Computed values

compound & symmetry & method & remark & bulk modulus divided by modulus of rigidity & longitudinal speed of sound [km/s] & transverse speed of sound [km/s] & average elastic wave velocity v$_{m}$ [km/s] & characteristic Debye temperature Θ [K] & minimum lattice thermal conductivity [W/m·K] \\
\hline
tetragonal Ga$_{4}$Pd$_{3}$RhCa$_{2}$ & No. 115 & r²SCAN & metallic, and in good metals electrons carry most of the heat & 3.85 & 4.42 & 1.94 & 2.19 & 246 & 0.66 \\
triclinic C$_{24}$H$_{42}$As$_{2}$Br$_{2}$Pd & No. 2 & r2SCAN+rVV10 & - & 2.49 & 3.14 & 1.61 & 1.80 & 254 & 0.79 \\
K3CaHAs2O8 & C2/m & r²SCAN & - & 1.81 & 5.36 & 3.02 & 3.36 & 404 & 1.0 \\
monoclinic Zn$_{3}$Mg$_{3}$As$_{4}$ & No. 8 & r²SCAN & - & 1.91 & 4.74 & 2.63 & 2.93 & 312 & 0.71 \\
tetragonal NbBaO$_{2}$N & No. 99 & r²SCAN & - & 1.58 & 5.55 & 3.25 & 3.60 & 438 & 1.1 \\
monoclinic In$_{2}$Si$_{2}$O$_{7}$ (indium disilicate) & No. 12 & r²SCAN & - & 2.47 & 7.24 & 3.71 & 4.16 & 541 & 1.6 \\
trigonal Cu$_{2}$ScYGe$_{2}$ & No. 164 & r²SCAN & metallic, and in good metals electrons carry most of the heat & 1.61 & 5.40 & 3.15 & 3.49 & 399 & 0.96 \\
hexagonal Cs$_{2}$Mo$_{3}$O$_{12}$Te & No. 173 & r²SCAN & - & 2.06 & 3.99 & 2.17 & 2.42 & 284 & 0.72 \\
monoclinic GaTeS$_{3}$ & No. 14 & r2SCAN+rVV10 & - & 1.54 & 3.27 & 1.93 & 2.13 & 217 & 0.46 \\
tetragonal MgLaCa & No. 129 & r²SCAN & metallic, and in good metals electrons carry most of the heat & 1.46 & 3.81 & 2.28 & 2.52 & 231 & 0.44 \\
inverse trirutile Cr2WO6 & P42/mnm & r2SCAN+U & - & 2.03 & 7.53 & 4.11 & 4.58 & 625 & 1.8 \\
orthorhombic Ni$_{3}$SrB & No. 74 & r²SCAN & metallic, and in good metals electrons carry most of the heat & 2.10 & 5.28 & 2.85 & 3.18 & 387 & 1.0 \\
tetragonal AuRuLa$_{2}$N & No. 123 & r²SCAN & metallic, and in good metals electrons carry most of the heat & 2.68 & 4.24 & 2.12 & 2.37 & 255 & 0.61 \\
monoclinic FeMgCuLaO$_{6}$ & No. 7 & r2SCAN+U & - & 2.31 & 5.94 & 3.11 & 3.48 & 465 & 1.4 \\
Mg(NO3)2·2H2O & P21/c & r2SCAN+rVV10 & - & 1.44 & 4.90 & 2.94 & 3.25 & 458 & 1.3 \\
LiCaUF8 & I-4 & r2SCAN+U & - & 4.29 & 3.58 & 1.51 & 1.71 & 213 & 0.65 \\
orthorhombic Co$_{6}$VTi$_{5}$ & No. 71 & r²SCAN & metallic, and in good metals electrons carry most of the heat & 1.91 & 6.47 & 3.59 & 4.00 & 505 & 1.4 \\
Ca2MgZnBi4 & I-4m2 & r2SCAN+rVV10 & metallic, and in good metals electrons carry most of the heat & 1.56 & 3.17 & 1.87 & 2.07 & 202 & 0.41 \\
tetragonal SnCaSr$_{2}$N & No. 123 & r2SCAN+rVV10 & metallic, and in good metals electrons carry most of the heat & 1.44 & 4.74 & 2.85 & 3.15 & 314 & 0.65 \\
tetragonal In$_{2}$AuSc & No. 139 & r²SCAN & metallic, and in good metals electrons carry most of the heat & 2.57 & 3.65 & 1.85 & 2.07 & 223 & 0.54 \\
rhombohedral Ni$_{2}$Fe$_{3}$NbP$_{6}$O$_{24}$ & No. 146 & r2SCAN+U & - & 2.38 & 7.79 & 4.04 & 4.53 & 587 & 1.7 \\
rhombohedral CrGa$_{3}$Mg$_{2}$S$_{8}$ & No. 166 & r²SCAN & - & 2.43 & 6.11 & 3.15 & 3.52 & 391 & 0.96 \\
orthorhombic Al$_{4}$GaSb$_{5}$ & No. 44 & r2SCAN+rVV10 & - & 1.75 & 4.73 & 2.70 & 3.00 & 290 & 0.60 \\
pyrochlore Mn$_{2}$Tl$_{2}$O$_{7}$ & - & r2SCAN+U & - & 2.20 & 6.06 & 3.23 & 3.61 & 481 & 1.4 \\
orthorhombic InIrLa & No. 62 & r²SCAN & metallic, and in good metals electrons carry most of the heat & 4.06 & 3.58 & 1.54 & 1.74 & 182 & 0.46 \\
pyrite-type magnesium ditelluride & - & r2SCAN+rVV10 & - & 1.65 & 3.85 & 2.23 & 2.48 & 240 & 0.49 \\
tetragonal Zn$_{4}$Mg$_{4}$La$_{5}$ & No. 87 & r²SCAN & metallic, and in good metals electrons carry most of the heat & 2.33 & 3.60 & 1.88 & 2.10 & 210 & 0.46 \\
CuCoGaO4 & Imma & r2SCAN+U & - & 2.53 & 7.00 & 3.56 & 3.99 & 547 & 1.7 \\
BaIrGa3 & Imma & r²SCAN & metallic, and in good metals electrons carry most of the heat & 2.08 & 4.17 & 2.25 & 2.52 & 266 & 0.61 \\
NdYbSe3 & Cmcm & r2SCAN+rVV10 & - & 2.47 & 3.80 & 1.95 & 2.18 & 219 & 0.49 \\
triclinic Pb$_{2}$P$_{2}$O$_{7}$ (lead pyrophosphate) & No. 2 & r²SCAN & - & 2.26 & 3.58 & 1.89 & 2.11 & 260 & 0.70 \\
tetragonal InZnRh$_{4}$Sc$_{2}$ & No. 123 & r²SCAN & metallic, and in good metals electrons carry most of the heat & 2.23 & 5.41 & 2.87 & 3.21 & 382 & 0.99 \\